Computed values

We ran ωB97M-V//ωB97X-D3(BJ) (ωB97X-V for some structures) on the gas-phase formation of MoHI$_3$ and SiHCl$_2$I from MoI$_4$ and SiH$_2$Cl$_2$ via ligand exchange and found that its Eckart tunnelling factor κ at 100 °C for the highest TS is 1, its Eckart tunnelling factor κ at 200 °C for the highest TS is 1, its Eckart tunnelling factor κ at 300 °C for the highest TS is 1 and its Eckart tunnelling factor κ at 400 °C for the highest TS is 1. We ran r2SCAN-D4/SMD//B3LYP-D4 on the reaction of Si(OH)$_3$-OH with the H$_2$PO$_4$⁻ ion in water that breaks the Si-O bond (with 3 extra explicit water molecules and 1 M etchant, via an associative route) (remark: this method missed its lab check) and found that its ΔG(separated reactants → Si-O cleavage TS3) at 25 °C is 49.4 kJ mol⁻¹. When vacancy-assisted tin migration in cubic TaC (#225) (Ta-site substitutional–vacancy pair, vacancy also on the Ta site) is calculated with r2SCAN (remark: this method missed its lab check), the Q at fixed vacancy concentration is 5.07 eV. When the reaction N2H4* → 2 NH2* on Ir(211) precovered with 1.6 (MeCp) per nm² (slab cell with a surface area of 1.82 nm²) is calculated with rev-vdW-DF2 (remark: not checked against measurements), the Δ$_r$E for separately adsorbed species is -2.48 eV. When the reaction O-Ta(NMe2)4* + H2O → O-Ta(NMe2)3(OH)* + HNMe2 (co-reactant's ligand exchange; following O-H* + Ta(NMe2)5 → O-Ta(NMe2)4* + HNMe2; the grafted Ta is bonded to one O of the surface) on hydroxylated hexagonal La2O3(0001), with 10.0 OH per nm² (1.20 nm² cell) is calculated with r2SCAN+rVV10 (remark: not checked against measurements), the adsorption energy of the reactant before it reacts (negative values mean binding) is -0.89 eV, the E(separated products) − E(separated reactants) is -0.47 eV, the energy of the separated products relative to the separated reactants, at the best site found is -1.23 eV, the energy change from separated reactants to products still adsorbed on the surface is -1.03 eV and the energy cost of desorbing the gaseous product from the surface is 0.56 eV. We ran rev-vdW-DF2 on the reaction TiCpCl* → Ti(Cp)* + Cl* on Si/Ti-terminated Ti5Si3(0001) (remark: this method puts whole depositions too far uphill; the program warned about an electronic state) and found that its Δ$_r$E for separately adsorbed species is -0.61 eV. When an O atom (bonded to 2 In and 2 Ga; 3.77 Å from the defect) at interstitial H (charge -1; as H on metal; nearest metals Ga at 1.6 Å, Ga at 1.8 Å, Ga at 2.8 Å, In at 3.0 Å and Ga at 3.2 Å) in amorphous In-Ga-Zn oxide (In:Ga:Zn = 1:2:1) is calculated with LAK on r2SCAN geometries (remark: such values missed their lab check; a learned potential made the glass; usually not the lowest form at this charge), the ¹⁷O C_Q is -2.05 MHz. When a C atom (bonded to 3 F and C; one of 2 alike) of intact adsorbed hexafluoroacetylacetone (enol) on pristine (0001) facet of α-phase Al$_2$O$_3$ (coverage 0.73 × 10¹⁴ cm⁻²) is calculated with HSE06 ΔSCF on r2SCAN+rVV10 geometries (remark: not checked against measurements; at best metastable, as a reacted form is lower; a bond of the surface opens; less sure, as electrons probably drifted into a level that the hole pulls down), the C 1s core-level shift relative to C bonded to 3 F and C in gas-phase Hhfac, averaged over 2 such atoms is -0.89 eV. We ran transition-state theory on RPBE//r2SCAN+rVV10 on the reaction Ga-O-H* + ZrCl4 → Ga-O-ZrCl3* + HCl (next cycle's ligand exchange; following O-H* + GaMe3 → O-GaMe2* + CH4 and then O-GaMe2* + H2O → O-GaMe(OH)* + CH4 and then O-GaMe(OH)* + H2O → O-Ga(OH)2* + CH4; the grafted Ga is bonded to one O and one OH of the surface) on α-cristobalite SiO$_2$(101) surface with 4.9 single silanol groups/nm² (A$_{cell}$ = 1.63 nm²) (remark: r2SCAN+rVV10 missed its lab check on barriers; the starting surface has a lower form) and found that its log10 k for the surface reaction of the adsorbed reactant (k in s⁻¹, 100 °C) is 2.6, its log10 k for the surface reaction of the adsorbed reactant (k in s⁻¹, 200 °C) is 4.9, its log10 k for the surface reaction of the adsorbed reactant (k in s⁻¹, 300 °C) is 6.3 and its log10 k for the surface reaction of the adsorbed reactant (k in s⁻¹, 400 °C) is 7.4. When Ta_Ru substitutional defect at the coincidence-site interface of RuAl(110) and TiN(111) with Ti termination of TiN (one solute per 1.64 nm² of interface, lattice-matched at 13:21 surface cells with a 11.3° twist, mismatch strain of 1.7% and -1.2% taken up by TiN) is calculated with r2SCAN (remark: not checked against measurements; an idealized interface, with no sites tried inside the TiN; the conductor would break within itself first), the bulk-to-free-surface segregation energy of a substitutional solute, bulk RuAl to RuAl fracture surface (negative ⇒ segregation favoured) is -0.97 eV. We ran rev-vdW-DF2 on the elementary step HCOOH* → HCOO* + H* on O-covered Ru(0001) with 9.8 preadsorbed O atoms per nm² (slab cell with a surface area of 1.02 nm²) and found that its TS O···H distance (bond cleavage) is 1.76 Å, its modulus of the imaginary harmonic frequency of the transition structure on a rigid slab is 99 cm^-1, its q$_{ads}$(TS), net Bader charge is -0.49 e and its ZPE(TS) − ZPE(reactant state) is -0.17 eV. We ran HSE06 on r2SCAN geometries on an O atom (bonded to 3 In and 1 Ga; 3.49 Å from the defect) at an O vacancy (charge 0; the missing O was bonded to 3 Ga; nearest metals Ga at 1.5 Å, Ga at 1.6 Å, Ga at 2.4 Å, In at 3.4 Å and Ga at 3.4 Å) in amorphous ternary oxide containing indium and gallium in a mole ratio of 1 to 1 (remark: such values missed their lab check; a learned potential made the glass) and found that its ¹⁷O C_Q is -2.23 MHz. When an O atom (bonded to 3 In and 1 Ga; 3.32 Å from the defect) at interstitial H (charge +1; as a hydroxyl; nearest metals In at 2.7 Å, In at 2.7 Å, In at 2.8 Å, Ga at 3.1 Å and In at 3.5 Å) in amorphous In-Ga oxide (In:Ga = 3:1) is calculated with r2SCAN (remark: not checked against measurements; a learned potential made the glass; without the cell's charged background, about 0.2 eV higher per unit of positive charge; with the core hole its sign may differ), the initial-state chemical shift of the O 1s binding energy from its mean in the defect-free film is 0.21 eV and the initial-state chemical shift of the O 1s XPS binding energy from the same atom's defect-free value is -0.01 eV. When the V_N–F complex in hexagonal Ti$_2$AlN (#194) (relative to the defect-free crystal, F adjacent to 6 Ti, HF as F source and H$_2$ as by-product, pure N as reservoir for the removed N) is calculated with RPBE on rescaled r2SCAN geometries (remark: not checked against measurements), the solution energy E$_{sol}$ excluding zero-point energy is 3.91 eV and the zero-point-corrected dissolution energy (zero-point term from r²SCAN) is 3.86 eV. When the Si-C bond scission of Si(OH)$_3$-CH$_2$F by water in aqueous solution (cluster model of an as-made or plasma-exposed low-k film) (associative mechanism, in pure water, 3 extra water molecules treated explicitly) is calculated with LC-ωPBE-D3(BJ)/SMD//B3LYP-D4 (remark: this method missed its lab check), the free energy of activation ΔG$_{act}$ (25 °C, max. rise from reactants or any prior minimum) is 188.8 kJ mol⁻¹ and the log₁₀(k$_{TST}$/s⁻¹) per bond (pure H₂O, 25 °C) is -20.3. We ran r2SCAN+rVV10 on the ligand transfer F* + AlCl3 → Cl* + AlFCl2, which hands Cl to a top Ga atom (originally bonded to 5 F) on GaF3(01-12) at its fivefold site (2.01 nm² cell) (remark: not checked against measurements) and found that its ΔE$_{ads}$ before reaction (negative if bound) is -2.57 eV. We ran HSE06 on r2SCAN geometries on a Zn atom (bonded to 3 O; to 4 O without the defect; 2.18 Å from the defect) at an O vacancy holding one H (charge -1; as H on metal; the missing O was bonded to 1 In, 1 Ga and 2 Zn; nearest metals In at 1.7 Å, Zn at 2.1 Å, Zn at 2.2 Å, Ga at 2.6 Å and Ga at 3.5 Å) in amorphous In-Ga-Zn oxide (In:Ga:Zn = 1:1:2) (remark: such values missed their lab check; a learned potential made the glass; metals trap two of the electrons, and in HSE06 such forms are almost never as stable as charge +1; the sign means little, as η is near 1) and found that its C_Q(⁶⁷Zn) is 17.4 MHz. We ran r2SCAN on a suspended (100)-oriented film, 3.09 nm in thickness, of cubic OsSi (#221) (conduction along [010] at 300 K, decomposed by atomic-sphere projection, 21 layers of atoms, each face ending in silicon) (remark: magnetic here, unlike the bulk, perhaps spuriously; functionals differ widely on its moments; another spin state competes) and found that its layer-resolved ballistic conductance fraction (layer 7 from the top, Si plane) is 1.5 %, its layer-resolved ballistic conductance fraction (layer 8 from the top, Os plane) is 5.2 %, its layer-resolved ballistic conductance fraction (layer 9 from the top, Si plane) is 1.5 %, its layer-resolved ballistic conductance fraction (layer 10 from the top, Os plane) is 5.2 % and its layer-resolved ballistic conductance fraction (layer 11 from the top, Si plane) is 1.5 %. When polar orthorhombic (Pca21) HfO$_2$ with Si on 3.12% of the cation sites and Ce on 3.12% of the cation sites (zero stress, one Hf$_{30}$SiCeO$_{64}$ special quasirandom structure (SQS)) is calculated with r2SCAN+rVV10 (remark: not checked against measurements), the mean optical dielectric constant is 4.77. When an O atom (bonded to 1 In and 3 Zn; 3.45 Å from the defect) at an O vacancy (charge 0; the missing O was bonded to 3 In and 1 Zn; nearest metals In at 2.1 Å, In at 2.1 Å, Zn at 2.6 Å, In at 2.9 Å and Zn at 3.7 Å) in In-Ga-Zn oxide (amorphous, 10:1:1 metal atomic ratio) is calculated with LAK on r2SCAN geometries (remark: such values missed their lab check; a learned potential made the glass), the ¹⁷O C_Q is -2.19 MHz. We ran DD-PBE0 on HSE06 geometries on a tungsten atom occupying a gallium lattice site (WGa) in β-Ga$_2$O$_3$ (#12) (charge +1, spin 1, on the Ga site with 6 O at a mean 2.00 Å, about C1 symmetry, nucleus: Ga with 4 O at 1.82 to 1.86 Å, 3.41 Å from the atom with the most spin) (remark: the isotropic part lacks core polarization) and found that its isotropic hyperfine parameter a(⁶⁹Ga) is 31.7 MHz and its Ga-69 dipolar hyperfine constant A$_{dip}$ (A∥ = A$_{iso}$ + 2A_dip) is 1.61 MHz. We ran PBEsol ΔSCF on r2SCAN+rVV10 geometries on a C atom (bonded to 3 H and N; one of 6 alike) of intact adsorbed SiH(NMe2)3 on bare RuAl(110) surface (coverage 1.00 × 10¹⁴ cm⁻²) (remark: not checked against measurements; at best metastable, as a reacted form is lower; the hole is probably overscreened in this small cell) and found that its chemical shift ΔE$_b$ of the C 1s core level, vacuum-referenced by adding the adsorbate-free surface's work function, relative to C bound to 3 H and N in an isolated HSi(NMe2)3 molecule is -0.38 eV. When HBr-adsorbed β-Si$_3$N$_4$(10-10) (3.0 molecules/nm², initially bare) (1.32 nm² slab cell) is calculated with r2SCAN+rVV10 (remark: a rebuilt layer, which a real surface needn't reach; from a provisional projection), the mean ICOHP per H-N bond, added H with 1 N neighbors is -8.59 eV and the mean ICOBI per H–N bond, added H with 1 N neighbours is 0.83. When MoO$_2$Cl$_2$ on CO/Mo(110) at a precoverage of 10.7 CO/nm² (slab cell with a surface area of 1.12 nm²) is calculated with rev-vdW-DF2 (remark: it may split as it lands), the shortest bond from adsorbate Mo to surface Mo is 2.75 Å, the shortest Cl-Mo distance (adsorbate Cl, surface Mo) is 2.56 Å, the shortest O-Mo distance (adsorbate O, surface Mo) is 2.00 Å, the maximum Mo-Cl bond length within the adsorbate is 2.49 Å and the maximum Mo-O bond length within the adsorbate is 2.37 Å.